{"compound": "rhombohedral InBS₂", "space_group": "R3̄m", "method": "DFT (r2SCAN)", "conduction-band effective mass parallel to the ab plane [m₀]": 0.99, "me* along c [m₀]": 0.62}
{"compound": "monoclinic MgNi₂TeO₆", "space_group": "P2₁/c", "method": "r2SCAN+U", "me* along c [m₀]": 0.38, "electron effective mass m* parallel to the reciprocal axis a* [m₀]": 0.40, "electron effective mass me* along the b direction [m₀]": 0.43}
{"compound": "orthorhombic C₂H₈B₂F₆LiNO", "space_group": "Cmcm", "method": "r2SCAN+rVV10", "electron effective mass along a [m₀]": 0.84, "me* along c [m₀]": 1.1, "electron effective mass me* along the b direction [m₀]": 1.6}
{"compound": "VSb2Se4", "space_group": "C2/m", "method": "r2SCAN+rVV10", "electron effective mass me* along the b direction [m₀]": 0.20, "electron mass in a direction 11° away from the perpendicular to the b–c plane [m₀]": 0.76, "electron mass 11° off the c-axis [m₀]": 1.6}
{"compound": "monoclinic strontium titanium oxide Sr₂Ti₆O₁₃", "space_group": "C2/m", "method": "r2SCAN+U", "electron effective mass me* along the b direction [m₀]": 5.4, "electron effective mass along a [m₀]": 6.3, "out-of-plane (⊥ ab) electron effective mass m* [m₀]": 20}
{"compound": "FeTaO4", "space_group": "Pbcn", "method": "r2SCAN+U", "electron effective mass along a [m₀]": 3.3, "me* along c [m₀]": 4.4}
{"compound": "monoclinic cesium gold thorium selenide Cs₂Au₂ThSe₄", "space_group": "C2/m", "method": "r2SCAN+rVV10", "electron effective mass me* along the b direction [m₀]": 0.48, "electron mass 19° off the c-axis [m₀]": 0.50, "electron mass in a direction 19° away from the perpendicular to the b–c plane [m₀]": 1.3}
{"compound": "orthorhombic strontium tin selenide Sr₂SnSe₃", "space_group": "Immm", "method": "r2SCAN+rVV10", "electron effective mass me* along the b direction [m₀]": 0.066, "electron effective mass along a [m₀]": 1.5, "me* along c [m₀]": 6.4}
{"compound": "orthorhombic Gd₂NF₃", "space_group": "Ibam", "method": "DFT (r2SCAN)", "me* along c [m₀]": 0.77, "electron effective mass me* along the b direction [m₀]": 0.81, "electron effective mass along a [m₀]": 1.0}
{"compound": "orthorhombic calcium lead sulfide CaPb₄S₅", "space_group": "Immm", "method": "r2SCAN+rVV10", "electron effective mass me* along the b direction [m₀]": 0.22, "me* along c [m₀]": 0.36, "electron effective mass along a [m₀]": 0.43}
{"compound": "monoclinic BaAg₂SnSe₂S₂", "space_group": "C2", "method": "r2SCAN+rVV10", "me* along c [m₀]": 0.21, "electron effective mass m* parallel to the reciprocal axis a* [m₀]": 0.30, "electron effective mass me* along the b direction [m₀]": 0.46}
{"compound": "C12H12CdO6", "space_group": "C2/c", "method": "r2SCAN+rVV10", "electron mass 3° off the c-axis [m₀]": 2.9, "electron effective mass me* along the b direction [m₀]": 6.5, "electron mass in a direction 3° away from the perpendicular to the b–c plane [m₀]": 17}